PET-MAD-S 1.6 (machine-learned potential) predicts that the point defect Y_La⁰ in cubic Al₂YLa in Fm3̄m (32-atom cell, μi = μi(pure element)) has an E_f of 0.03 eV.